First-principles data

| compound | space group | system | functional | electron work function [eV] |
|---|---|---|---|---|
| tetragonal FeRu2Nb | P4/mmm | (110) surface plane, film thickness 8.8 Å | GGA-PBEsol | 4.7 |
| tetragonal TaSiTe | P4/nmm | ultrathin sheet, 3 ML | optB88-vdW | 4.3 |
| MoRh2Al | P4/mmm | (110) surface, 7.9 Å film | v2-sregTM | 4.7 |
| orthorhombic SrBaGe3 | Cmcm | (001) surface plane, film thickness 10.5 Å | r²SCAN | 2.9 |